With r2SCAN+rVV10, we obtain for Ag2CdGeTeSe3 (Cm) a calculated density of 5.84 g/cm^3, a ΔE vs. competing phases of 40 meV per atom and a cohesive energy per atom of 3.08 eV per atom.